First-principles data

1. Ir1 Li1 Sn1 Zr1 (#216): DFT-HSE06 formation energy -0.95 eV/atom
2. ordered Hf₀.₅Zr₀.₅Co₂ (#216): RPA@r²SCAN formation energy -0.27 eV/atom
3. Ag4 Bi1 In1 (#216): SevenNet-l3i5 (machine-learned potential) formation energy 0.02 eV/atom
4. InB4AsPSb3 (P1): DFT-PBEsol formation energy 0.33 eV/atom
5. B2 K1 O6 Sb1 (#148): optB88-vdW formation energy -2.20 eV/atom
6. Au4 Bi1 Sb1 Sn2 (#119): AM05 (remark: doubtful: it includes the strain energy of another functional's geometry) formation energy -0.07 eV/atom
7. SbIn3Te6 (P21/m): DFT-PBEsol formation energy -0.19 eV/atom
8. Al1 Ga1 In5 P7 (#160): PET-OMat-S (machine-learned potential) formation energy -0.29 eV/atom
9. As2 Ga7 N2 P3 (#160): DFT-PBEsol formation energy -0.21 eV/atom
10. Cl8 Hg2 Pd1 Tl2 (#12): rMS-RPBEl (remark: doubtful: it includes the strain energy of another functional's geometry) formation energy -0.59 eV/atom
11. Mg4BC (P-3m1), P-3m1 order with 100% unlike pairs: DFT-PBEsol formation energy 0.07 eV/atom
12. Pt4 Ru1 Zn1 (#123): PET-OMat-S (machine-learned potential) formation energy -0.20 eV/atom